The etch step COF2(g) → COF (on 2 Si) + F (on 1 Si) (COF2 breaking its C-F bond) on bare Si(100), with buckled dimers (p(2×2)) (1.18 nm² cell) was studied in r2SCAN+rVV10 (remark: not checked against measurements; the adsorbed state is a chemically bound adduct; the path starts from an adduct), where its reactant adsorption energy before reaction (negative means binding) equals -1.61 eV.
P63mc GaN containing 2.7×10²¹ cm⁻³ of Hf_Ga substitutional defects (6.25% of Ga sites) (periodic array of neutral dopants, at the undoped r2SCAN lattice, no spin-orbit coupling) was studied in LAK on r2SCAN geometries (remark: not checked against measurements), where its EF relative to the CB edge (undoped host, rigid bands, equal number of added electrons) equals 1.853 eV and its rigid-band density of states at the Fermi level of the undoped host at the same electron concentration equals 3.6e+21 per eV per cm³.
a shorted capacitor of tetragonal (P4mm) PbTiO3 (001) between Ag(001) electrodes (16 cation planes thick, ending in TiO2 below and PbO above, fcc Ag strained to fit the film, abrupt single-domain model, polarized toward the top interface, reached by spontaneous reversal from the opposite polarity) was studied in RPBE on r2SCAN+rVV10 geometries (remark: the same calculation in HSE06 missed its lab check; the electrode is strained by up to 5.0%; sensitive to the k-mesh; a band edge is near the Fermi level in r2SCAN+rVV10, so carriers may spill into the film), where its n-type SBH (polarization away from the interface) equals 0.93 eV, its electron barrier height for polarization directed toward the interface equals 0.08 eV, its Φp (P pointing away from the interface) equals 0.80 eV and its p-type Schottky barrier with polarisation pointing towards the interface equals 1.65 eV.
V_Ga near the SiO2/(1-100)-oriented GaN interface (1.5 Å into the GaN from interface 2, at a site bonded to 4 N) was studied in HISS (remark: one site in one model; the same calculation in HSE06 missed its lab check), where its (0/-1) charge transition level above the VBM of GaN equals 1.79 eV and its (-1/-2) charge transition level above the VBM of GaN equals 2.20 eV.
An In atom (bonded to 5 O; 3.61 Å from the defect) at an O vacancy holding two H (charge 0; as two H on metals; the missing O was bonded to 2 Ga; nearest metals Ga at 1.7 Å, Ga at 1.9 Å, Ga at 2.6 Å, In at 3.4 Å and In at 3.5 Å) in indium gallium oxide (amorphous, 1 In per 2 Ga) was studied in HSE06 on r2SCAN geometries (remark: such values missed their lab check, which had only other elements; a learned potential made the glass; includes a lasting rearrangement of the glass), where its ¹¹⁵In NMR quadrupolar coupling parameter C_Q equals -216 MHz.
Within HISS, B_C–Mg_Si in 4H-carborundum (on the hexagonal site of Si and the quasi-cubic site of C, net spin 2 μB at charge +1 and 1 μB at charge 0, in a metastable form at charge +1) (remark: one charge is never the lowest (negative U); from an extrapolated curve; such barriers missed their lab check, and real ones can be far lower) is found to have a classical thermal barrier for hole capture from the 1D configuration-coordinate model, starting charge state 0 of 0.00 eV.
The band of the skeletal bend at N bonded to two C and two Ru (mixed with the antisymmetric Ru-N stretch of N bonded to two C and two Ru; the 2nd highest in wavenumber of 3 such; one mode per cell) at the reacting site before the step NMe2* → NMe* + CH3* (earlier: NMe2 is adsorbed alone) on bare ruthenium (0001) substrate (1.0 nm² cell) was studied in r2SCAN+rVV10 (remark: such values missed their lab check in r2SCAN+rVV10), where its harmonic normal-mode frequency equals 414 cm^-1 and its harmonic vibrational frequency upon H-to-D isotopic substitution equals 374 cm^-1.
A Zn atom (bonded to 4 O; 3.69 Å from the defect) at an O vacancy (charge 0; the missing O was bonded to 2 Ga and 1 Zn; nearest metals Ga at 1.5 Å, Ga at 1.5 Å, Zn at 2.1 Å, Zn at 3.0 Å and Zn at 3.4 Å) in amorphous Ga-Zn oxide (Ga:Zn = 1:5) was studied in r²SCAN (remark: not checked against measurements; a learned potential made the glass; with the core hole its sign may differ), where its initial-state Zn 1s core-level binding energy shift relative to the Zn average in the defect-free film equals 0.22 eV and its initial-state Zn 1s core-level binding energy shift relative to the same atom in the defect-free structure equals -0.01 eV.
Within HSE06-D3(BJ)//r2SCAN+rVV10, the reaction AlCl3(g) + H* → AlCl2* + HCl(g) (exchange with a surface group; the molecule's Cl atom bonds to the surface group's H atom, and the rest of the molecule stays on the surface) at a surface N adatom on H-covered InN(0001)-2×2 with N adatoms (1.30 nm² cell) (remark: not checked against measurements) is found to have a reactant adsorption energy (negative if bound) of -3.63 eV, a ΔE_rxn from the separated reactants to the separated products of 0.06 eV, a ΔE_rxn from the separated reactants to the adsorbed products, prior to desorption of -0.41 eV and an E_des (product) of 0.47 eV.
V_Ni-mediated In_Ni diffusion in cubic nickel (Ni) (Fm-3m) (path: the lowest for long-range travel) was studied in RPBE (remark: this method missed its lab check), where its lowest principal value of the elastic dipole difference, saddle point minus orientation-averaged ground state (positive = expansive) equals -1.9 eV, its middle principal value of the elastic dipole difference between the transition state and the orientational average of the ground state, positive for expansion equals 0.9 eV and its highest principal value of the activation elastic dipole tensor (saddle point minus orientation-averaged ground state, positive for expansion) equals 7.8 eV.
The point defect Sr_Mo in 2H-molybdenum(IV) selenide (P63/mmc) was studied in HSE06 (remark: this charge state isn't settled), where its nearest-neighbour distance dNN of Sr (neighbour: Se), charge -3 equals 2.78 Å and its distance of the Sr atom from the lattice site, charge -3 equals 0.01 Å.
Ga_Sn–N_O in rutile tin(IV) oxide (charge +4, C1 symmetry, local vibrational mode: the 2nd highest of 4 found about its light atoms, an asymmetric O-N-O stretch) was studied in r²SCAN (remark: its lab check passed, but had no case like this), where its mode frequency (harmonic) equals 1159 cm^-1, its harmonic wavenumber after ¹⁴N → ¹⁵N isotopic substitution at the defect N atom equals 1133 cm^-1 and its harmonic wavenumber after ¹⁶O → ¹⁸O isotopic substitution of one oxygen atom 1.27 Å from the defect's nitrogen equals 1143 cm^-1.